Simulation summary

| Formula | System | Method | Remark | Activation barrier from the separately adsorbed reactants [eV] |
|---|---|---|---|---|
| conversion of surface-bound cyclo[C(CHC)CHCHCHCHCH] to cyclo[C(CHC)CHCCHCHCH] by O adatoms, with OH* as co-product, on Ru(101̄1) | - | rev-vdW-DF2 | this method missed its lab check; close to its periodic image, so may depend on the cell's size | 1.87 |
| reaction MoCp2Cl2* + Al(CH3)3* → MoCp2Cl* + Al(CH3)3Cl* on Mo(110) | - | RPBE//rev-vdW-DF2 | the barrier may be far too high, as the path may not begin at the reactant's lowest pose; DFT didn't follow the whole path | 0.82 |
| the reaction CH2CHCHCHO* + O* → CH2CHCHCO* + OH* on Rh(111) | - | RPBE//rev-vdW-DF2 | - | 1.42 |
| the reaction SiH4* + Cl* → SiH3* + HCl* on Si-terminated C49-TiSi2(021) (axes a < c < b) | - | r2SCAN+rVV10//rev-vdW-DF2 | the same calculation in rev-vdW-DF2 missed its lab check; DFT didn't follow the whole path | 1.01 |
| reaction HCl* + O* → OH* + Cl* on Si-terminated CoSi₂(111) | - | optB88-vdW//rev-vdW-DF2 | the same calculation in rev-vdW-DF2 missed its lab check | 0.04 |
| surface reaction AlH(CH₃)₂Br(ads) + TaBr₄(ads) → Al(CH₃)₂Br(ads) + TaHBr₄(ads) on Al-terminated Al₃Ta(110) | - | rev-vdW-DF2 | this method missed its lab check; close to its periodic image, so may depend on the cell's size; the barrier may be too low, as DFT didn't follow the whole path; a much lower path may exist | 2.08 |
| surface reaction AlH(CH₃)₂I(ads) + TiI₃(ads) → Al(CH₃)₂I(ads) + TiHI₃(ads) on Al-terminated Al₃Ti(110) | - | rev-vdW-DF2 | this method missed its lab check; a bond is so stretched that an adsorbate may be little more than its pieces; the saddle is only one stage's, and another may be higher; the barrier may be far too high, as the path may not begin at the reactant's lowest pose; DFT didn't follow the whole path | 0.56 |
| surface reaction CH₂CHCHCHCHCHCC* + O* ⟶ CHCHCHCHCHCHCC* + OH* on the Cu(111) slab | - | optB88-vdW//rev-vdW-DF2 | the same calculation in rev-vdW-DF2 missed its lab check | 1.09 |
| Al(C₂H₅)₃* + TiBr₄* ⟶ Al(C₂H₅)₃Br* + TiBr₃* step at the Al-terminated γ-TiAl (110) slab | - | r2SCAN+rVV10//rev-vdW-DF2 | the same calculation in rev-vdW-DF2 missed its lab check; the saddle is only one stage's, and another may be higher; DFT didn't follow the whole path; the slab's lower magnetic state isn't used | 0.85 |
| surface reaction CCHCHCHO* + O* ⟶ CCHCHCO* + OH* on the W(110) slab | - | r2SCAN+rVV10//rev-vdW-DF2 | the same calculation in rev-vdW-DF2 missed its lab check | 1.70 |
| the reaction Ir(MeCp)(chd)* + O* → Ir(chd)* + cyclo[C(CH3)(O)CHCHCHCH]* on Ir(211) | chd: 1,3-cyclohexadiene | optB88-vdW//rev-vdW-DF2 | the same calculation in rev-vdW-DF2 missed its lab check; the saddle is only one stage's, and another may be higher; a much lower path may exist; DFT didn't follow the whole path | 3.62 |
| the reaction H2O* + I* → HI* + OH* on Si-terminated TaSi2(10-12) | - | RPBE//rev-vdW-DF2 | the surface itself rearranges | 0.85 |